Computed values

compound, space group, system, method, remark, result
otherwise hydrogen-covered (000-1) face of 4H-SiC, -, "reaction H(g) + SiH3* → SiH2* + H2(g) (abstraction by a radical) at a surface C atom, H on an adjacent C atom, 0.98 nm² surface cell", HSE06-D3(BJ)//r2SCAN+rVV10 with a CCSD(T) cluster correction, not checked against measurements, "adsorption energy before reaction (negative if bound) -0.03 eV; reaction energy (from the separated reactants to the separated products) -0.61 eV; reaction energy (from the separated reactants to the adsorbed products, before desorption) -0.67 eV; desorption energy of the gaseous product 0.06 eV"
the reaction cyclo[CH(SiI)CHCHCHCH]* → (Cp)* + SiI* on Si-terminated TiSi(210) (axes b < c < a), -, -, rev-vdW-DF2, not checked against measurements, reaction energy (each species adsorbed separately) -0.26 eV
a-Si3N4 with 4.3 NH2/nm² and 4.3 NH/nm², -, "reaction [C11H19O2]* + MoCl5 → Cl* + [C11H19O2]MoCl4 at a full inhibitor layer of 2,2,6,6-tetramethyl-3,5-heptanedione (enol) (bound by Hthd + NH2* → C11H19O2* + NH3; 1.7 per nm²), 1.16 nm² supercell", rev-vdW-DF2//r2SCAN+rVV10, "not checked against measurements; a structure isn't fully relaxed; from a constrained structure, not a true saddle; its edge-sharing tetrahedra may be unusually reactive; one patch of a glass that a learned potential made; the slab has a lower form", transition-state energy (relative to the separated reactants) 4.52 eV
gas-phase dissociation Zn(OH)(Me-amd) → Zn(Me-amd) + OH, -, "Me-amd: N,N'-dimethylacetamidinato", B2GP-PLYP-D3(BJ)//ωB97X-D3(BJ), not checked against measurements, bond dissociation energy at 0 K 4.25 eV
tungsten, "Im-3m, no. 229", "Br trapped at a vacancy, nearest neighbors of Br: 14 W", r2SCAN+rVV10 on rescaled r2SCAN geometries, "not checked against measurements; the small cell strains the interstitial, raising its energy", "binding energy of interstitial Br to the vacancy (positive if they attract, without zero-point energy) 10.34 eV; binding energy of interstitial Br to the vacancy (positive if they attract, with zero-point energy from r2SCAN) 10.39 eV"
hydroxylated m-HfO2(-111) (2.3 terminal OH and 2.3 μ-OH per nm²), -, "band of the O-H stretch of hydrogen-bonded OH bonded to two Hf (the 2nd highest in wavenumber of 3 such; one mode per cell) at the reacting site after the step (O)2HfCl2* + H2O → (O)2HfCl(OH)* + HCl (earlier: HfCl4 binds at O-H and loses Cl as HCl, then the grafted group loses Cl as HCl to another O-H), cell area 1.3 nm²", DFT-PBEsol, the product may have lower forms, mean length of the stretching bonds 1.031 Å
an isolated pair of neutral He and Ga atoms, -, "lowest electronic state found, classical scattering by the repulsive part of the potential, by centre-of-mass energy", scalar-relativistic Hartree-Fock, not checked against measurements, momentum-transfer cross section (at 100 eV) 1.32 Å²; momentum-transfer cross section (at 300 eV) 0.609 Å²; momentum-transfer cross section (at 1000 eV) 0.234 Å²; momentum-transfer cross section (at 3000 eV) 0.0850 Å²
AlH(CH3)2 adsorbed on Al-terminated θ-CuAl2(001) precovered with 15.7 Al per nm², -, surface cell area 1.46 nm², rev-vdW-DF2, -, shortest bond from adsorbate Al to surface Al 2.68 Å; shortest bond from adsorbate H to surface Al 1.71 Å; Al-C bond length within the adsorbate 1.97 Å; Al-H bond length within the adsorbate 1.78 Å
gaseous ZrCl2(OMe)2, -, name: dichlorodimethoxozirconium, ωB97M-V//ωB97X-D3(BJ), -, O 2p share of the orbital emptied by vertical ionization 68 %; H 1s share of the orbital emptied by vertical ionization 13 %; Cl 3p share of the orbital emptied by vertical ionization 10 %; C 2p share of the orbital emptied by vertical ionization 7 %; root-mean-square radius of the orbital emptied by vertical ionization 2.3 Å
"TiI3(a) → TiI2(a) + I(a) on the Si-terminated (111) face of TiSi2, Strukturbericht C54", -, -, RPBE//rev-vdW-DF2, -, activation barrier from the adsorbed reactant 0.18 eV
sapphire (alumina), -, "vacancy-Cl pair (V(Al)–Cl(O)), charge -1, spin 1/2, about C1 symmetry, nucleus: O with 3 Al at 1.88 to 1.95 Å, with the most spin", r2SCAN on HSE06 geometries, -, quadrupole coupling eQVzz/h of ¹⁷O -10.9 MHz; net spin on the atom (in its Voronoi cell) 0.687 electrons
aqueous cleavage of the Si-H bond of Si(OSiH3)(SiH3)(OH)-H (a cluster model of silicon with oxygen) by OH⁻, -, "3 additional explicit water molecules, 1 M etchant, associative mechanism", ωB97M-V/SMD//B3LYP-D4, this method missed its lab check, "Gibbs energy barrier at 25 °C (largest rise from the reactants or any minimum reached first) 45.0 kJ/mol; log10 of the Eyring rate per bond in s⁻¹ (25 °C, 1 mol/L of etchant) 4.9; log10 of the second-order Eyring rate constant per bond in L mol⁻¹ s⁻¹ (25 °C, dilute limit) 7.6"
Al(110) + 8.9 Cl/nm² (adsorbed on the bare surface), -, 0.90 nm² surface cell, r2SCAN+rVV10, "a rebuilt layer, which a real surface needn't reach; from a provisional projection", mean Cl-Al ICOHP (added Cl bonded to 1 Al) -7.20 eV; mean Cl-Al bond order ICOBI (added Cl bonded to 1 Al) 0.91
layer of F adatoms on Si-terminated ZrSi2(021) (lattice parameters c < a < b), -, surface cell area 0.92 nm², optB88-vdW//rev-vdW-DF2, not checked against measurements; the surface itself rearranges, "mean formation energy per adsorbate (6.6 per nm², against F2(g)) -4.18 eV; mean formation energy per adsorbate (10.9 per nm², against F2(g)) -4.13 eV; mean formation energy per adsorbate (13.1 per nm², against F2(g)) -4.10 eV"
O-doped stepped Ru(10-15) (one dopant atom on the Ru site 3.9 Å below the surface), -, O displaced from the lattice site after relaxation, rev-vdW-DF2, this method missed its lab check on pure metals, "substitution energy (O taken from gaseous H2O minus H2, Ru returned to solid Ru) 3.61 eV"
amorphous InGaZnO4, -, "In atom (bonded to 6 O at 2.06 to 2.33 Å), melt-quench model no. 8, without defects", HSE06 on r2SCAN geometries, "such values missed their lab check, which had only other elements; a learned potential made the glass", quadrupole coupling C_Q of ¹¹⁵In -255 MHz
"wurtzite GaN alloyed with Mg and Ti at 8.33% and 8.33% of the cation sites, respectively", -, "(0001) growth plane, +2% biaxial strain, disorder represented by a single quasi-random Ga40Mg4Ti4N48 supercell", r2SCAN+rVV10, -, mean Bader charge of Ga 1.65 e; mean Bader charge of Mg 1.70 e; mean Bader charge of Ti 2.05 e; mean Bader charge of N -1.69 e
amorphous oxide of Ga and Zn in the atomic ratio 1:5, -, "O atom (bonded to 4 Zn; 3.14 Å from the defect) at interstitial H (charge -1; as a hydroxyl; nearest metals Ga at 2.4 Å, Zn at 2.5 Å, Zn at 2.5 Å, Zn at 2.6 Å and Zn at 3.0 Å)", DFT-r2SCAN, "such values missed their lab check; a learned potential made the glass; it may ionize in a larger cell; metals trap two of the electrons, and in HSE06 such forms are almost never as stable as charge +1; includes a lasting rearrangement of the glass", quadrupole coupling C_Q of ¹⁷O 1.52 MHz; field-gradient asymmetry η 0.19
L10 PdCd, -, -, DFT-r2SCAN, not checked against measurements, "product ρλ of resistivity and mean free path (constant mean free path, along a) 14.6 ×10⁻¹⁶ Ω m²; product ρλ of resistivity and mean free path (constant mean free path, along c) 8.53 ×10⁻¹⁶ Ω m²; product ρλ of resistivity and mean free path (constant mean free path, averaged over directions) 11.8 ×10⁻¹⁶ Ω m²"
gas-phase reaction SiH3(NSi2H6) + NH3 → SiH2(NH2)(NSi2H6) + H2, -, NSi2H6: disilylamido, PBE0-D3(BJ), -, magnitude of the transition state's imaginary frequency 1288 cm-1; N-H distance in the transition state (breaking bond) 1.195 Å; Si-H distance in the transition state (breaking bond) 1.949 Å; H-H distance in the transition state (forming bond) 1.164 Å; Si-N distance in the transition state (forming bond) 1.861 Å
gaseous GaH2(AsH3), -, name: (arsine)dihydridogallium, ωB97M-V without VV10//ωB97X-D3(BJ), -, dipole moment 3.20 D
Ni(NH2)⁻ + I dissociation channel of isolated NiI(NH2)⁻, -, -, ωB97M-V//ωB97X-D3(BJ), not checked against measurements; a ground state's spin is unsure, dissociation energy at 0 K 4.43 eV
gaseous B(CO), -, name: carbonylboron, PBE0-D3(BJ)//ωB97X-D3(BJ), not checked against measurements, vertical ionization energy 9.99 eV; adiabatic ionization energy 9.23 eV; vertical electron affinity 1.50 eV; adiabatic electron affinity 1.63 eV; anion vertical detachment energy 1.71 eV
Si0.5Ge0.5(100)-(2×1):H surface (initially one H per dimer atom) with HF added at a coverage of 1.6 nm⁻², -, "recoil ejection of SiF2 from the surface, kick along the outward normal to the group SiF2 as a whole, which has 1 Si-Si and 1 Si-Ge bonds to the surface and whose Si lies 1.45 Å below the highest atom, 1.22 nm² cell at 0 K, one trajectory after a recoil of 4.909 eV", r2SCAN molecular dynamics, -, kinetic energy of the SiF2 along the normal (at 464.8 fs) 0.05 eV